When Ni(N) in cubic AgBC₄N₄ (silver tetracyanoborate) [P4̄3m] (on 1 of 16 sublattice sites) is calculated with HLE17, the total spin moment per cell is 0.998 μB and the maximum local spin moment is 0.677 μB. We ran r2SCAN+rVV10 on the (110) face of cubic CsLiO₄Se [F4̄3m] (slab thickness = 5.8 Å) and found that its IP is 5.98 eV. When the (001) face of monoclinic Al₄CoNi₂ [C2/m] (slab thickness = 12.4 Å) is calculated with r²SCAN, the mean nearest-neighbour (NN) spacing is 2.404 Å, the film thickness measured between the outermost atomic centers is 11.23 Å and the min. internuclear distance is 2.319 Å. When the (11-20) surface of BaCa2Zn2Ga2 [R-3m] (4.5 Å film) is calculated with HSE (remark: doubtful: it includes the strain energy of another functional's geometry), the surface energy γ is 0.63 J/m2. When Nb(Ta) in tetragonal MgNi₂Ta [P4/mmm] (on 1 of 8 sublattice sites) is calculated with GGA-PBEsol, the density of states within about 0.4 eV of the Fermi energy is 0.715 states/eV per atom. We ran GGA-PBEsol on the (001) face of orthorhombic Cs₂MnSnTe₄ [Fddd] (slab thickness = 12.7 Å) and found that its E_vac − E_CBM is 3.46 eV. We ran r²SCAN on the (001) surface of Au5Cu2 [C2/c] (10.8 Å film) (remark: doubtful: the cells may differ in a second way, such as a distortion that only some of them made, so their differences needn't come from the stated change) and found that its E_vac − EF is 4.97 eV. We ran r2SCAN+rVV10 on the (110) surface of SrScCuTe3 [Cmcm] (12.1 Å film) and found that its surface energy γ is 0.68 J/m2. We ran MACE-MPA-0 (machine-learned potential) on the (001) surface of Sr2Ga3 [Cmcm] (10.8 Å film) and found that its surface energy γ is 0.71 J/m2. When HfTiSnS6 [Cm] is calculated with DFT-LDA, the mean atomic volume is 20.3 Å³ per atom. We ran rVV10 on a neutral Fr interstitial in Fr4AuCl3 [Cmmm] (32-atom cell) and found that its calculated width of the largest electronic gap close to EF is 2.734 eV and its calculated highest occupied to lowest unoccupied eigenvalue gap is 0.000 eV. When orthorhombic Mg₂MnSe₃ [Imm2] is calculated with HSE (remark: not the ground state), the heat of formation is -1.30 eV/atom. We ran MACE-MPA-0 (machine-learned potential) on tetragonal InPt₈ [I4/mmm] (remark: without LO-TO splitting) and found that its top zone-centre optical mode is 163 1/cm. We ran HSE on neutral Y(Mg) in tetragonal MgSn₂Y [I4̄2m] (relative to the pure elements, supercell of 32 atoms) (remark: doubtful: it includes the strain energy of another functional's geometry) and found that its formation energy E_f is -0.83 eV. When Sr(W) in cubic Al₁₂W [Im3̄] (on 1 of 4 sublattice sites) is calculated with r²SCAN, the lattice parameter a is 7.639 Å, the average distance from the dopant site to its 12 nearest neighbors is 3.017 Å and the ΔV/V (per-atom volumes) is 4.019 %. When Bi(Se) (site 2 of 2) in orthorhombic CdSeTeZn [I2₁2₁2₁] (on 1 of 8 sublattice sites) is calculated with PET-OMat-S (machine-learned potential), the substitution energy is 2.10 eV. Experimentally, ZrO2 (monoclinic, P21/c) has a mean surface energy of 1.9 J/m² (surface enthalpy, derived from calorimetric data). We ran rigid-ion Morse (force field) on the (110) surface of monoclinic ZrO2 [P21/c] (3.6 Å film) and found that its surface energy γ is 2.19 J/m2. When orthorhombic AlO₆Sc₃ [Cmc2₁] is calculated with MACE-MPA-0 (machine-learned potential), the incompressibility is 153 GPa. We ran DFT-LDA on the (100) face of orthorhombic ordered Ta₀.₇₅Nb₀.₂₅P [Imm2] (slab thickness = 8.2 Å) and found that its density of states within about 0.2 eV of the Fermi energy is 0.502 states/eV per atom. When the (110) face of tetragonal Al₄RhRu₃ [P4/mmm] (slab thickness = 6.3 Å) is calculated with SOGGA, the E_vac − EF is 4.76 eV. When InBi [P63mc] is calculated with r²SCAN, the lattice parameter a is 4.767 Å, the cell parameter along the c axis is 7.844 Å, the density is 6.966 g/cc, the mean nearest-neighbour (NN) spacing is 2.924 Å and the min. internuclear distance is 2.924 Å. We ran DFT-LDA on neutral V(Se) (next to 1 Hf and 2 Zr) in a sheet of Hf₂S₄Se₂Zr (supercell size: 27 atoms) and found that its E_vac − EF is 5.25 eV. When monoclinic MoNb₂Se₆ [C2/m] is calculated with DFT-LDA, the calculated Eg is 0.00 eV. We ran r2SCAN+D3(BJ)-ATM on Bi(Te) (site 4 of 5) in trigonal Pt₅S₂Se₃Te₅ [P3m1] (on 1 of 15 sublattice sites) and found that its density of states within about 0.4 eV of the Fermi energy is 0.290 states/eV per atom. We ran r2SCAN+SOC on TaNbPd12Zn2 [I4/mmm] (remark: doubtful: it includes the strain energy of another functional's geometry) and found that its formation energy referenced to the P4/mmm phases of TaPd₆Zn and NbPd₆Zn is 0.122 meV per atom. When Nb substituting for V in VW2Si6 [I4/mmm] (1 in 4) is calculated with MACE-MPA-0 (machine-learned potential), the substitution energy is 0.09 eV. When Pt(Rh) in trigonal Al₃PdRh₂Zr₃ [P31m] (on 1 of 6 sublattice sites) is calculated with r2SCAN-L, the density of states within about 0.4 eV of the Fermi energy is 0.469 states/eV per atom. We ran HSE on the (100) face of orthorhombic CsGaP [Immm] (slab thickness = 7.7 Å) and found that its calculated Eg is 1.26 eV. When the (110) surface of Ti5Pd [P4/mmm] (4.1 Å film) is calculated with PET-OMat-S (machine-learned potential), the surface energy γ is 1.44 J/m2. We ran GGA-PBEsol on cubic CoGeSn [F4̄3m] and found that its mean atomic volume is 16.9 Å³ per atom. When the (111) surface of Ni2Si [Fm-3m] (6.1 Å film) is calculated with DFT-LDA, the density of states within about 0.2 eV of the Fermi energy is 0.317 states/eV per atom. When Cl(Se) in orthorhombic Ag₂GeHgS₂Se₂ [Fmm2] (on 1 of 8 sublattice sites) is calculated with r2SCAN+SOC (remark: doubtful: it includes the strain energy of another functional's geometry), the substitution energy is -0.01 eV.